Q: What does r2SCAN on HSE06 geometries give for Sc(Mg)-v(Mg) in rock-salt magnesium oxide (charge +2, spin 3/2, about C2v symmetry, nucleus: O with 6 Mg at 2.08 to 2.14 Å, 2.93 Å from the atom with the most spin, mean of 4 alike)?
A: The quadrupole coupling eQVzz/h of ¹⁷O is -0.82 MHz and the net spin on the atom (in its Voronoi cell) is 0.042 electrons.

Task: estimate the PBEsol on HSE06 geometries result for N on O's site next to Zn on Sn's site in rutile SnO2 (space group P42/mnm) (charge 0, spin 1/2, about C1 symmetry, nucleus: O with 1 N at 1.34 Å, 1 Zn at 2.15 Å and 1 Sn at 2.27 Å, part of the defect, 1.34 Å from the atom with the most spin) (remark: the sign means little, as η is near 1).
Answer: quadrupole coupling eQVzz/h of ¹⁷O -10.9 MHz

Q: What does r2SCAN on HSE06 geometries give for the Hg(Ga) defect in beta-gallium oxide (charge 0, spin 1/2, on the Ga site with 6 O at a mean 2.00 Å, about C1 symmetry, nucleus: O with 3 Ga at 1.88 to 2.13 Å and 1 Hg at 2.15 Å, 2.15 Å from the atom with the most spin)?
A: The quadrupole coupling eQVzz/h of ¹⁷O is 3.01 MHz and the net spin on the atom (in its Voronoi cell) is 0.201 electrons.

Q: What does r2SCAN on HSE06 geometries give for C(O)-La(Zr) in ordered Hf0.5Zr0.5O2 (space group Pc, No. 7) (polar orthorhombic phase, Hf and Zr in alternate (001) planes, charge 0, spin 1/2, on the O site with 1 Hf and 2 Zr at a mean 2.11 Å, about C1 symmetry, nucleus: O with 2 Hf at 2.05 to 2.15 Å and 1 Zr at 2.14 Å, 2.86 Å from the atom with the most spin)?
A: The quadrupole coupling eQVzz/h of ¹⁷O is 2.00 MHz and the net spin on the atom (in its Voronoi cell) is 0.022 electrons.

Task: estimate the r2SCAN on HSE06 geometries result for Sn on Hf's site next to interstitial O in monoclinic HfO2 (space group P21/c) (charge -1, spin 1/2, about C1 symmetry, nucleus: O with 3 Hf at 2.04 to 2.10 Å, 4.45 Å from the atom with the most spin) (remark: this charge is never the stable one).
Answer: quadrupole coupling eQVzz/h of ¹⁷O -0.67 MHz and net spin on the atom (in its Voronoi cell) 0.021 electrons

Task: estimate the DD-PBE0 on HSE06 geometries result for F on O's site next to Si on Hf's site in HfSiO4 (space group I41/amd) (charge +2, spin 1/2, about C1 symmetry, nucleus: O with 1 Si at 1.64 Å and 2 Hf at 2.15 to 2.23 Å, 2.55 Å from the atom with the most spin) (remark: the sign means little, as η is near 1).
Answer: quadrupole coupling eQVzz/h of ¹⁷O -2.11 MHz

Q: What does r2SCAN on HSE06 geometries give for Ca(Al)-Ge(Al) in alpha-alumina (charge -1, spin 1/2, about C3 symmetry, nucleus: O with 2 Al at 1.82 to 1.84 Å, 1 Ge at 2.02 Å and 1 Ca at 2.29 Å, 2.02 Å from the atom with the most spin, mean of 3 alike) (remark: this charge is never the stable one)?
A: The quadrupole coupling eQVzz/h of ¹⁷O is 3.89 MHz and the net spin on the atom (in its Voronoi cell) is 0.061 electrons.

Task: estimate the PBEsol on HSE06 geometries result for the Re(Ti) defect in rutile titanium dioxide (charge 0, spin 3/2, about D2h symmetry, nucleus: O with 3 Ti at 1.92 to 2.00 Å, 4.62 Å from the atom with the most spin, mean of 4 alike) (remark: the sign means little, as η is near 1).
Answer: quadrupole coupling eQVzz/h of ¹⁷O -1.21 MHz

Q: What does HSE06 give for Nb(Zr)-Sr(Zr) in baddeleyite (zirconia) (charge -2, spin 1/2, about C1 symmetry, nucleus: O with 3 Zr at 2.07 to 2.34 Å and 1 Nb at 2.29 Å, 2.29 Å from the atom with the most spin) (remark: the sign means little, as η is near 1)?
A: The quadrupole coupling eQVzz/h of ¹⁷O is -1.13 MHz and the field-gradient asymmetry η is 0.92.

Q: What does r2SCAN on HSE06 geometries give for F(O)-P(Si) in zircon-type ZrSiO4 (charge +1, spin 1/2, about Cs symmetry, nucleus: O with 1 P at 1.54 Å and 2 Zr at 2.27 to 2.28 Å, 1.54 Å from the atom with the most spin) (remark: this charge is never the stable one)?
A: The quadrupole coupling eQVzz/h of ¹⁷O is -5.08 MHz and the net spin on the atom (in its Voronoi cell) is 0.083 electrons.

Task: estimate the r2SCAN on HSE06 geometries result for Al(B)-O(N) in h-boron nitride (at the measured lattice, charge 0, spin 1/2, about Cs symmetry, nucleus: O with 2 B at 1.43 Å and 1 Al at 1.88 Å, part of the defect, 3.26 Å from the atom with the most spin).
Answer: quadrupole coupling eQVzz/h of ¹⁷O -5.17 MHz and net spin on the atom (in its Voronoi cell) 0.056 electrons

Q: What does r2SCAN on HSE06 geometries give for the N(O) defect in bixbyite indium oxide (charge +2, spin 1/2, about C1 symmetry, nucleus: O with 4 In at 2.09 to 2.29 Å, 3.23 Å from the atom with the most spin)?
A: The quadrupole coupling eQVzz/h of ¹⁷O is -1.37 MHz and the net spin on the atom (in its Voronoi cell) is 0.029 electrons.

Q: What does r2SCAN on HSE06 geometries give for the Fe(La) defect in hexagonal lanthanum oxide (space group P-3m1, No. 164) (charge +1, spin 3, about Cs symmetry, nucleus: O with 1 Fe at 1.90 Å and 3 La at 2.49 to 2.67 Å, 1.9 Å from the atom with the most spin, mean of 2 alike) (remark: the sign means little, as η is near 1)?
A: The quadrupole coupling eQVzz/h of ¹⁷O is -1.51 MHz.

Task: estimate the r2SCAN on HSE06 geometries result for Ca(Y)-Zr(Y) in cubic yttrium oxide (space group Ia-3, No. 206) (charge +1, spin 1/2, on the Y site with 6 O at a mean 2.28 Å and the Y site with 6 O at a mean 2.28 Å, about C1 symmetry, nucleus: O with 4 Y at 2.22 to 2.37 Å, 2.98 Å from the atom with the most spin).
Answer: quadrupole coupling eQVzz/h of ¹⁷O 1.30 MHz and net spin on the atom (in its Voronoi cell) 0.067 electrons

Task: estimate the r2SCAN on HSE06 geometries result for the Te(O) defect in wurtzite zinc oxide (charge +1, spin 1/2, about C1 symmetry, nucleus: O with 4 Zn at 1.94 to 2.00 Å, 3.37 Å from the atom with the most spin).
Answer: quadrupole coupling eQVzz/h of ¹⁷O -0.90 MHz and net spin on the atom (in its Voronoi cell) 0.066 electrons